Relaxed structures from a DFT study of interstitial O near the interface of amorphous Al2O3 on amorphous InGa3Zn2O8

They can include metastable forms and reference structures, such as a clean host or a free molecule. Learned potentials proposed many of the starting structures, and made any amorphous part.

A periodic cell (Al52Ga30In10O159Zn20, charge +2), relaxed in r2SCAN:
271
Lattice="11 0 0 0 11 0 0 0 25.3497" pbc="T T T"
Ga 8.373 3.958 0.325
O 7.893 9.379 0.256
O 0.341 9.914 0.324
In 2.558 3.89 0.436
Zn 7.553 0.308 0.661
Zn 3.647 0.667 0.714
O 5.61 7.168 0.712
Ga 5.558 5.208 0.984
Ga 3.461 7.323 1.036
Ga 9.625 9.107 0.957
O 5.827 3.186 1.213
O 3.705 5.449 1.203
O 8.998 5.509 1.157
O 1.554 7.733 1.24
In 0.034 6.206 1.282
O 9.04 2.844 1.633
O 3.031 2.285 1.687
Zn 10.983 2.893 1.722
O 0.417 1.016 1.803
O 3.336 10.091 1.754
Zn 1.487 9.69 1.947
O 9.03 10.568 2.144
O 6.294 0.336 2.167
O 0.828 4.488 2.35
O 9.902 7.805 2.355
Ga 6.065 2.075 2.623
O 6.036 5.496 2.812
Zn 8.35 6.403 2.793
O 3.973 7.804 2.805
O 7.279 7.993 3.054
Ga 10.326 0.384 3.178
Zn 8.75 3.621 3.337
Ga 5.66 7.27 3.353
In 7.327 10.008 3.442
Ga 2.841 2.004 3.462
Ga 3.899 9.869 3.476
O 0.415 9.838 3.631
O 7.301 2.421 3.947
O 4.669 2.519 3.864
Zn 4.784 4.542 3.883
O 0.98 6.723 3.906
Ga 10.741 8.083 3.984
Ga 1.3 4.828 4.108
O 2.897 0.345 4.152
O 10.021 1.865 4.296
O 8.748 5.223 4.31
Zn 2.814 7.158 4.329
O 5.473 9.766 4.408
O 1.798 2.978 4.58
O 3.169 5.243 4.743
O 8.676 10.665 4.93
O 3.016 8.916 5.057
Ga 8.314 1.495 5.229
O 5.257 7.228 5.194
Zn 1.653 10.34 5.16
Ga 5.481 2.418 5.575
O 5.89 4.232 5.612
O 10.046 7.975 5.649
O 0.533 4.695 5.848
Zn 10.695 2.909 5.88
Ga 4.694 8.866 5.997
O 6.667 1.143 6.155
In 7.791 4.956 6.182
Zn 4.755 5.837 6.344
O 8.754 2.867 6.494
In 2.432 3.824 6.563
Zn 10.743 6.313 6.611
O 4.038 2.414 6.743
In 9.094 9.531 6.681
O 0.57 10.281 6.693
O 4.561 10.453 7.02
O 7.058 9.118 7.192
O 0.934 2.446 7.44
Ga 6.347 10.796 7.44
O 9.153 5.745 7.466
O 1.341 7.036 7.475
O 6.274 5.99 7.588
O 3.661 5.085 7.732
Zn 1.48 0.581 7.773
O 4.225 8.038 7.777
Ga 0.854 8.735 7.769
O 8.772 0.22 8.054
Ga 4.426 1.878 8.451
In 8.006 2.215 8.454
O 10.104 8.846 8.453
O 6.112 1.165 8.729
Zn 2.91 6.731 8.686
Ga 3.855 9.775 8.681
In 6.175 7.794 8.784
O 3.118 0.712 8.899
Ga 5.384 4.803 8.904
O 2.027 9.48 8.927
O 7.097 4.031 9.001
Ga 0.336 2.734 9.217
Zn 8.774 5.148 9.261
O 9.606 3.221 9.491
O 5.502 9.685 9.621
O 0.217 0.855 9.676
O 4.483 3.269 9.651
Ga 9.554 10.914 9.748
O 1.622 3.937 9.767
O 4.854 6.284 9.912
O 7.813 7.189 9.913
Ga 9.514 7.874 9.894
O 10.18 6.228 10.258
Zn 1.879 0.033 10.369
O 8.185 0.991 10.538
Zn 6.276 0.224 10.585
O 2.257 6.917 10.655
Ga 3.063 3.308 10.807
O 9.748 9.454 10.944
In 0.824 5.406 11.137
O 3.001 9.818 11.317
O 2.4 1.743 11.519
In 9.098 2.583 11.626
Zn 7.716 6.298 11.725
Ga 4.287 6.394 11.688
O 10.954 3.536 11.923
Ga 2.179 8.334 11.914
O 5.259 1.048 12.017
O 3.449 4.669 12.007
O 8.179 4.47 12.1
O 5.963 6.942 12.323
Zn 3.64 0.173 12.543
O 10.244 1.106 12.799
Ga 1.03 1.55 12.8
Ga 9.787 9.074 12.782
O 8.415 7.832 12.901
O 0.583 8.314 12.947
O 3.426 7.468 13
O 0.635 5.625 13.243
Ga 6.133 1.893 13.354
O 1.897 0.041 13.472
Ga 6.649 8.249 13.476
O 7.98 2.138 13.581
O 5.939 3.706 13.604
Al 0.012 4.052 13.641
Zn 4.058 4.162 13.737
O 6.516 10.046 13.72
Al 7.781 4.097 13.793
O 1.229 2.852 14.053
Al 0.69 7.038 14.229
O 9.663 10.029 14.341
Ga 9.394 0.963 14.544
O 9.51 4.052 14.563
O 7.456 5.609 14.745
Al 3.701 7.491 14.82
O 5.484 1.368 15.048
O 4.168 5.7 15.011
O 5.736 7.611 15.046
O 3.302 9.299 15.054
Al 1.918 10.445 15.112
O 10.283 7.265 15.226
O 2.046 6.787 15.274
Al 6.446 10.854 15.26
O 3.252 3.419 15.466
Al 5.848 5.777 15.595
Al 8.741 6.474 15.685
Al 1.398 2.506 15.823
Al 9.901 8.977 15.788
O 8.047 0.372 15.865
O 10.486 1.915 15.867
Al 2.525 5.12 15.87
O 2.178 0.924 16.007
O 0.597 9.621 16.035
Al 4.761 2.683 16.11
O 0.829 4.282 16.127
O 8.257 8.212 16.059
Al 9.827 3.588 16.38
O 5.812 4.105 16.438
O 5.713 9.812 16.456
Al 6.563 8.22 16.684
Al 4.041 9.386 16.672
O 9.001 5.194 16.911
O 8.12 2.872 16.96
O 4.082 7.673 16.975
O 6.685 6.382 17.144
Al 8.034 1.2 17.446
Al 7.308 4.397 17.378
O 4.286 1.794 17.512
O 2.688 5.311 17.614
O 2.877 10.166 17.62
O 1.57 2.521 17.789
Al 1.113 9.598 17.779
Al 2.651 0.982 17.864
Al 2.951 6.985 18.136
O 10.343 3.475 18.225
Al 1.238 4.335 18.214
O 10.29 9.114 18.249
O 6.59 0.576 18.261
O 1.481 7.945 18.262
O 6.912 8.561 18.41
O 9.399 0.81 18.513
O 0.931 0.199 18.604
Al 10.963 1.814 18.578
O 0.2 5.74 18.618
Al 7.34 6.861 18.874
Al 9.532 5.072 18.951
Al 10.832 7.456 18.977
Al 5.111 1.46 19.053
O 7.611 4.885 19.062
O 9.087 6.9 19.094
Al 6.47 10.079 19.321
O 5.69 3.141 19.383
Al 9.522 10.255 19.406
O 3.405 0.913 19.617
O 4.856 9.37 19.736
O 3.602 6.802 19.761
O 1.976 4.238 20.024
O 6.092 6.511 20.106
O 0.538 1.898 20.282
O 7.994 10.046 20.264
O 6.721 2.996 20.424
Al 1.068 0.148 20.49
O 5.734 0.592 20.547
Al 6.322 4.787 20.56
O 2.202 9.736 20.625
O 9.863 4.741 20.692
Al 3.072 5.451 20.745
O 0.263 7.481 20.727
Al 4.983 7.827 20.664
Al 3.869 10.526 20.678
O 10.504 10.348 20.839
Al 1.427 3.036 21.221
O 4.525 4.591 21.37
Al 0.143 5.79 21.563
Al 1.831 8.174 21.572
Al 6.771 1.599 21.672
O 6.358 8.458 21.731
O 1.918 6.248 21.851
O 3.691 8.154 21.93
Al 7.681 9.553 21.95
O 8.438 2.35 22.075
Al 8.968 4.219 22.141
O 7.34 4.979 22.085
O 2.808 2.467 22.249
O 1.116 0.415 22.294
O 0.533 3.991 22.393
O 3.999 10.925 22.492
O 7.031 0.054 22.747
Al 4.269 3.393 22.67
Al 10.722 10.219 22.65
O 9.192 9.08 22.784
O 5.746 2.451 22.876
O 9.921 5.987 22.868
Al 2.586 0.848 23.057
O 0.916 8.837 23.069
Al 6.698 5.8 23.5
O 5.085 6.344 23.475
Al 4.306 7.88 23.53
Al 9.366 7.477 23.596
Al 5.432 10.78 23.556
Al 8.904 1.815 23.689
O 10.131 0.565 23.985
O 9.396 3.642 24
Al 0.171 4.024 24.087
O 7.693 7.133 24.098
O 5.474 9.116 24.171
O 4.151 3.501 24.436
O 2.217 0.574 24.722
O 2.976 7.999 24.67
Al 5.797 2.58 24.776
Al 1.162 8.408 24.821
O 5.212 0.85 24.934
O 7.619 1.933 24.901
O 6.755 4.604 24.863
O 1.032 5.222 25.012
O 10.381 7.727 25.03
O 0.652 2.648 25.113
Al 6.685 8.207 25.119
Al 0.532 0.774 25.298

A periodic cell (Al52Ga30In10O159Zn20, charge +2), relaxed in r2SCAN:
271
Lattice="11 0 0 0 11 0 0 0 25.3497" pbc="T T T"
Ga 8.377 3.97 0.33
O 7.898 9.386 0.255
O 0.341 9.925 0.33
In 2.562 3.899 0.442
Zn 7.562 0.313 0.664
Zn 3.648 0.669 0.713
O 5.615 7.181 0.716
Ga 5.561 5.216 0.982
Ga 3.468 7.337 1.03
Ga 9.629 9.112 0.957
O 5.838 3.19 1.216
O 3.71 5.461 1.2
O 9.008 5.518 1.159
O 1.561 7.744 1.234
In 0.043 6.217 1.276
O 9.04 2.852 1.637
O 3.037 2.288 1.684
Zn 10.983 2.901 1.727
O 0.419 1.025 1.81
O 3.34 10.092 1.751
Zn 1.49 9.695 1.95
O 9.035 10.573 2.146
O 6.3 0.338 2.165
O 0.839 4.495 2.342
O 9.909 7.81 2.352
Ga 6.07 2.076 2.624
O 6.04 5.5 2.811
Zn 8.358 6.403 2.798
O 3.978 7.809 2.805
O 7.289 7.993 3.058
Ga 10.33 0.388 3.185
Zn 8.75 3.615 3.348
Ga 5.667 7.274 3.351
In 7.335 10.01 3.442
Ga 2.846 2.006 3.459
Ga 3.905 9.868 3.474
O 0.42 9.841 3.634
O 4.674 2.52 3.863
Zn 4.794 4.543 3.886
O 0.989 6.729 3.898
O 7.302 2.414 3.956
Ga 10.747 8.085 3.983
O 2.902 0.346 4.149
Ga 1.305 4.833 4.101
O 10.017 1.869 4.303
O 8.746 5.22 4.316
Zn 2.821 7.162 4.332
O 5.481 9.765 4.401
O 1.802 2.983 4.571
O 3.176 5.247 4.745
O 8.685 10.662 4.934
O 3.029 8.919 5.06
Ga 8.313 1.49 5.243
O 5.267 7.227 5.194
Zn 1.663 10.339 5.16
Ga 5.486 2.41 5.574
O 5.89 4.227 5.616
O 10.046 7.969 5.644
O 0.533 4.699 5.839
Zn 10.688 2.921 5.881
Ga 4.716 8.87 5.995
O 6.666 1.134 6.161
In 7.788 4.954 6.189
Zn 4.751 5.841 6.345
O 8.753 2.861 6.511
In 2.434 3.827 6.553
Zn 10.742 6.311 6.613
O 4.033 2.413 6.733
In 9.086 9.518 6.682
O 0.57 10.279 6.688
O 4.574 10.453 7.018
O 7.048 9.105 7.178
O 0.933 2.454 7.435
O 9.156 5.735 7.471
O 1.349 7.032 7.46
Ga 6.359 10.792 7.466
O 6.27 5.981 7.589
O 3.657 5.086 7.731
Zn 1.472 0.587 7.756
O 4.228 8.034 7.776
Ga 0.854 8.73 7.758
O 8.736 0.202 8.068
Ga 4.415 1.875 8.442
O 10.105 8.823 8.437
In 8.004 2.222 8.477
O 6.105 1.181 8.733
Zn 2.901 6.73 8.695
Ga 3.856 9.771 8.67
In 6.173 7.79 8.783
O 3.109 0.701 8.875
Ga 5.372 4.8 8.907
O 2.03 9.457 8.925
O 7.095 4.042 9.012
Ga 0.335 2.732 9.209
Zn 8.773 5.156 9.272
O 9.613 3.231 9.51
O 4.466 3.266 9.642
O 5.518 9.7 9.6
O 0.207 0.85 9.659
O 1.603 3.933 9.791
Ga 9.536 10.931 9.764
O 4.849 6.284 9.912
O 7.812 7.188 9.909
Ga 9.514 7.874 9.89
Zn 1.875 0.013 10.344
O 10.18 6.23 10.269
O 8.18 1.023 10.543
Zn 6.271 0.242 10.586
O 2.255 6.895 10.667
Ga 3.052 3.298 10.811
O 9.734 9.458 10.935
In 0.799 5.385 11.181
O 3.01 9.805 11.296
O 2.389 1.713 11.482
In 9.121 2.608 11.652
Zn 7.696 6.311 11.726
Ga 4.263 6.393 11.685
Ga 2.172 8.332 11.904
O 5.25 1.053 12.02
O 10.947 3.559 12.022
O 3.459 4.654 12.007
O 8.141 4.479 12.085
O 5.943 6.958 12.317
Zn 3.632 0.166 12.529
O 10.232 1.066 12.769
Ga 1.014 1.512 12.76
Ga 9.778 9.082 12.775
O 8.4 7.843 12.896
O 0.57 8.317 12.931
O 3.414 7.474 13.002
O 0.696 5.629 13.271
Ga 6.134 1.891 13.356
O 1.891 0.005 13.453
Ga 6.634 8.259 13.474
O 7.981 2.136 13.575
O 5.939 3.704 13.614
Zn 4.056 4.154 13.739
O 6.506 10.055 13.725
Al 0.109 4.065 13.802
Al 7.781 4.106 13.79
O 1.306 2.772 14.005
Al 0.7 7.059 14.23
O 9.654 10.031 14.339
Ga 9.39 0.964 14.531
O 9.489 4.054 14.551
O 7.446 5.62 14.741
Al 3.7 7.502 14.82
O 4.154 5.705 15.005
O 5.728 7.617 15.047
O 5.484 1.376 15.054
O 3.313 9.307 15.063
Al 1.923 10.443 15.103
O 10.279 7.275 15.212
O 2.045 6.829 15.294
Al 6.44 10.86 15.268
O 3.253 3.426 15.476
Al 5.838 5.785 15.594
Al 8.74 6.481 15.672
O 10.49 1.924 15.842
Al 1.431 2.507 15.783
O 0.785 4.298 15.847
Al 2.491 5.133 15.838
Al 9.9 8.983 15.781
O 8.044 0.381 15.864
O 2.186 0.919 16.006
O 0.597 9.626 16.03
Al 4.764 2.693 16.112
O 8.257 8.217 16.058
Al 9.816 3.597 16.354
O 5.811 4.116 16.441
O 5.713 9.815 16.466
Al 6.566 8.223 16.687
Al 4.041 9.382 16.686
O 9.006 5.208 16.904
O 8.124 2.887 16.961
O 4.08 7.667 16.985
O 6.683 6.387 17.144
Al 8.03 1.213 17.441
Al 7.31 4.416 17.375
O 4.286 1.805 17.515
O 2.622 5.302 17.588
O 2.88 10.172 17.629
O 1.576 2.575 17.74
Al 1.114 9.61 17.774
Al 2.654 0.993 17.852
Al 2.931 6.976 18.126
O 10.373 3.505 18.192
O 6.589 0.591 18.263
Al 1.268 4.333 18.346
O 1.476 7.955 18.259
O 10.296 9.136 18.257
O 6.915 8.568 18.413
O 9.402 0.832 18.502
Al 10.965 1.83 18.543
O 0.94 0.23 18.577
O 0.217 5.746 18.649
Al 9.537 5.091 18.942
Al 7.345 6.868 18.874
Al 10.834 7.472 18.986
Al 5.109 1.476 19.056
O 7.619 4.895 19.06
O 9.092 6.912 19.082
Al 6.469 10.089 19.317
O 5.688 3.156 19.389
Al 9.522 10.279 19.403
O 3.395 0.932 19.617
O 3.595 6.79 19.748
O 4.851 9.383 19.725
O 2.01 4.232 20.063
O 6.092 6.515 20.101
O 0.553 1.93 20.247
O 7.995 10.068 20.259
O 6.728 3.003 20.424
Al 1.078 0.176 20.473
O 5.725 0.604 20.548
Al 6.328 4.794 20.561
Al 4.985 7.837 20.648
O 2.2 9.754 20.621
O 9.869 4.75 20.685
O 0.259 7.507 20.734
Al 3.87 10.54 20.673
Al 3.085 5.472 20.783
O 10.509 10.385 20.83
Al 1.429 3.026 21.251
O 4.537 4.606 21.39
Al 0.14 5.814 21.56
Al 1.826 8.19 21.568
Al 6.774 1.609 21.672
O 6.358 8.473 21.715
O 1.911 6.257 21.866
O 3.691 8.155 21.915
Al 7.684 9.565 21.942
O 8.443 2.361 22.075
Al 8.978 4.231 22.141
O 7.348 4.988 22.085
O 1.119 0.461 22.276
O 2.819 2.48 22.268
O 0.518 3.988 22.398
O 3.999 10.928 22.49
Al 10.727 10.247 22.64
O 7.033 0.063 22.743
Al 4.28 3.405 22.683
O 9.198 9.095 22.772
O 5.754 2.458 22.881
O 9.918 5.998 22.863
Al 2.591 0.854 23.06
O 0.925 8.873 23.067
Al 6.704 5.809 23.5
O 5.092 6.358 23.48
Al 4.309 7.892 23.519
Al 9.368 7.493 23.589
Al 5.435 10.788 23.552
Al 8.908 1.827 23.691
O 10.138 0.577 23.981
O 9.397 3.651 24.007
Al 0.173 4.027 24.094
O 7.697 7.147 24.093
O 5.478 9.124 24.164
O 4.162 3.512 24.447
O 2.215 0.572 24.721
O 2.981 8.012 24.662
Al 5.803 2.582 24.782
Al 1.167 8.426 24.817
O 5.211 0.855 24.932
O 7.623 1.935 24.902
O 6.762 4.618 24.868
O 1.037 5.228 25.01
O 10.388 7.739 25.021
O 0.655 2.652 25.119
Al 6.687 8.217 25.116
Al 0.534 0.781 25.304

A periodic cell (Al52Ga30In10O159Zn20, charge +2), relaxed in r2SCAN:
271
Lattice="11 0 0 0 11 0 0 0 25.3497" pbc="T T T"
Ga 8.394 3.984 0.191
O 7.884 9.346 0.249
O 0.361 10 0.332
In 2.516 3.877 0.374
Zn 7.479 0.278 0.721
Zn 3.603 0.709 0.712
O 5.649 7.112 0.677
Ga 5.538 5.172 0.972
Ga 3.462 7.307 1.013
Ga 9.619 9.165 0.999
O 8.997 5.55 1.098
O 5.782 3.158 1.206
O 3.686 5.435 1.177
O 1.572 7.787 1.246
In 0.049 6.266 1.33
O 8.952 2.912 1.578
Zn 10.902 2.985 1.607
O 0.335 1.113 1.736
O 2.973 2.321 1.683
O 3.336 10.13 1.751
Zn 1.486 9.753 1.942
O 6.251 0.326 2.224
O 8.989 10.603 2.152
O 0.714 4.518 2.398
O 9.883 7.844 2.397
Ga 6.041 2.082 2.632
O 6.014 5.475 2.804
Zn 8.355 6.417 2.761
O 3.988 7.815 2.768
Ga 10.313 0.455 3.136
O 7.267 7.991 3.067
Zn 8.698 3.656 3.297
Ga 5.654 7.25 3.338
Ga 2.805 2.038 3.46
Ga 3.902 9.9 3.466
In 7.312 9.998 3.489
O 0.391 9.902 3.612
O 7.281 2.442 3.945
O 4.639 2.534 3.863
Zn 4.75 4.553 3.884
O 0.97 6.757 3.892
Ga 10.745 8.132 4.003
O 2.884 0.372 4.139
Ga 1.256 4.849 4.121
O 9.983 1.895 4.283
O 8.717 5.244 4.296
Zn 2.816 7.166 4.281
O 5.453 9.769 4.431
O 1.762 2.99 4.596
O 3.133 5.251 4.735
O 2.991 8.928 5.021
O 8.656 10.679 4.955
Zn 1.64 10.366 5.143
Ga 8.293 1.514 5.226
O 5.217 7.22 5.176
Ga 5.452 2.428 5.573
O 5.864 4.24 5.614
O 10.068 8.009 5.672
Zn 10.676 2.922 5.869
O 0.505 4.714 5.861
Ga 4.652 8.854 5.986
O 6.638 1.149 6.138
In 7.774 4.956 6.175
Zn 4.739 5.846 6.356
O 8.734 2.874 6.502
In 2.416 3.84 6.563
Zn 10.728 6.33 6.629
O 4.011 2.413 6.744
In 9.096 9.556 6.702
O 0.588 10.29 6.698
O 4.538 10.439 7.014
O 7.064 9.131 7.207
O 0.919 2.459 7.435
Ga 6.321 10.798 7.412
O 9.133 5.752 7.463
O 1.342 7.032 7.472
O 6.267 5.987 7.589
Zn 1.489 0.604 7.75
O 3.65 5.084 7.741
O 4.22 8.023 7.767
Ga 0.858 8.736 7.76
O 8.797 0.235 8.067
Ga 4.415 1.873 8.448
O 10.113 8.833 8.45
In 8.005 2.213 8.476
O 6.103 1.155 8.719
Zn 2.896 6.725 8.705
Ga 3.852 9.758 8.681
In 6.175 7.793 8.78
O 3.109 0.695 8.879
Ga 5.378 4.798 8.91
O 2.034 9.435 8.945
O 7.093 4.029 9.004
Ga 0.337 2.723 9.215
Zn 8.769 5.144 9.259
O 9.617 3.228 9.512
O 5.491 9.674 9.628
O 0.22 0.849 9.678
O 4.475 3.258 9.65
O 1.618 3.914 9.795
Ga 9.552 10.925 9.769
O 4.859 6.281 9.919
O 7.811 7.184 9.916
Ga 9.515 7.865 9.886
Zn 1.879 0 10.346
O 10.178 6.218 10.264
O 8.183 1.008 10.544
Zn 6.274 0.224 10.577
O 2.26 6.872 10.672
Ga 3.062 3.28 10.824
O 9.736 9.445 10.94
In 0.795 5.366 11.172
O 3.004 9.797 11.313
O 2.418 1.685 11.495
In 9.144 2.586 11.65
Zn 7.714 6.281 11.721
Ga 4.284 6.372 11.697
Ga 2.185 8.31 11.903
O 5.273 1.018 12.04
O 10.976 3.528 12.019
O 3.487 4.633 12.018
O 8.158 4.448 12.087
O 5.965 6.916 12.342
Zn 3.647 0.143 12.544
O 10.258 1.035 12.759
Ga 1.04 1.47 12.767
Ga 9.796 9.052 12.769
O 8.42 7.811 12.908
O 0.583 8.286 12.926
O 3.436 7.467 13.008
O 0.726 5.599 13.263
Ga 6.157 1.846 13.381
Ga 6.654 8.235 13.476
O 1.919 10.982 13.5
O 8.006 2.092 13.584
O 5.966 3.66 13.636
Zn 4.087 4.121 13.744
O 6.525 10.026 13.747
Al 0.159 4.027 13.796
Al 7.808 4.065 13.787
O 1.367 2.738 13.996
Al 0.723 7.028 14.218
O 9.691 10 14.334
Ga 9.418 0.922 14.521
O 9.526 4.007 14.529
O 7.482 5.571 14.762
Al 3.716 7.487 14.829
O 4.172 5.686 14.999
O 5.507 1.342 15.094
O 5.764 7.595 15.061
O 3.35 9.285 15.104
O 10.312 7.249 15.213
Al 1.971 10.431 15.154
O 2.063 6.809 15.291
Al 6.464 10.823 15.292
O 3.284 3.404 15.498
Al 5.855 5.772 15.583
Al 8.768 6.467 15.673
O 10.551 1.863 15.811
Al 1.51 2.48 15.779
O 0.813 4.262 15.809
Al 2.507 5.114 15.833
Al 9.943 8.961 15.774
O 8.075 0.331 15.877
O 2.303 0.908 16.044
Al 4.792 2.669 16.141
O 8.303 8.201 16.07
O 0.62 9.629 16.074
Al 9.872 3.53 16.298
O 5.819 4.104 16.438
O 5.752 9.784 16.508
Al 6.618 8.196 16.704
Al 4.079 9.341 16.733
O 8.154 2.846 16.893
O 9.059 5.165 16.89
O 4.1 7.619 16.99
O 6.74 6.354 17.124
Al 7.35 4.386 17.283
Al 8.063 1.183 17.441
O 4.384 1.896 17.635
O 2.613 5.282 17.584
O 2.914 10.142 17.669
O 1.633 2.553 17.754
Al 1.137 9.568 17.826
Al 2.745 0.984 17.911
O 10.408 3.442 18.108
Al 2.943 6.947 18.13
O 6.641 0.589 18.324
O 1.466 7.883 18.254
O 10.329 9.08 18.331
Al 1.318 4.296 18.389
O 6.948 8.504 18.438
O 9.447 0.807 18.49
Al 0.017 1.792 18.523
O 0.987 0.212 18.6
Al 9.53 4.998 18.799
O 0.216 5.64 18.819
Al 7.334 6.789 18.887
O 7.544 4.752 19.001
O 9.087 6.784 19.074
Al 10.848 7.403 19.073
Al 5.219 1.518 19.177
Al 6.492 10.033 19.343
Al 9.556 10.263 19.414
O 3.492 0.918 19.664
O 3.6 6.783 19.747
O 4.849 9.32 19.659
O 6.057 2.848 20.121
O 2.081 4.213 20.065
O 6.073 6.404 20.078
O 0.58 1.939 20.243
O 8.04 10.03 20.258
Al 1.096 0.183 20.494
O 9.583 4.098 20.474
Al 6.214 4.649 20.476
O 5.774 0.396 20.615
Al 5.015 7.789 20.614
O 2.216 9.765 20.613
Al 3.915 10.47 20.692
Al 3.103 5.481 20.796
O 0.34 7.524 20.792
O 10.528 10.397 20.841
Al 1.444 3.046 21.253
O 9.61 5.336 21.29
O 4.504 4.575 21.375
Al 6.59 1.735 21.474
Al 1.897 8.221 21.579
O 6.388 8.461 21.627
Al 0.343 5.949 21.762
O 3.755 8.247 21.888
Al 7.73 9.482 21.918
O 8.279 2.134 22.008
O 7.178 4.731 22.032
O 2.085 6.315 21.957
Al 8.745 3.876 22.122
O 1.131 0.446 22.292
O 2.807 2.463 22.259
O 0.585 4.112 22.332
O 4.016 10.919 22.522
Al 10.76 10.204 22.629
Al 4.254 3.387 22.669
O 9.241 9.021 22.741
O 5.698 2.379 22.857
O 7.169 10.957 22.899
Al 2.602 0.857 23.063
O 0.977 8.889 23.095
O 10.461 6.194 23.263
Al 6.687 5.722 23.429
O 5.113 6.365 23.402
Al 8.466 1.158 23.504
Al 4.312 7.883 23.498
Al 5.452 10.753 23.58
Al 9.43 7.519 23.688
O 10.042 0.446 23.898
O 9.277 3.893 23.855
Al 0.038 4.287 24.003
O 7.735 7.056 24.009
O 5.502 9.082 24.151
O 4.149 3.491 24.427
O 2.171 0.7 24.725
O 2.996 8.009 24.66
Al 5.785 2.559 24.781
O 6.706 4.555 24.826
Al 1.182 8.469 24.848
O 7.593 1.857 24.866
O 5.196 0.825 24.951
O 0.483 2.754 24.997
O 1.055 5.252 25.089
O 10.371 7.853 25.139
Al 6.713 8.142 25.068
Al 0.449 0.868 25.225
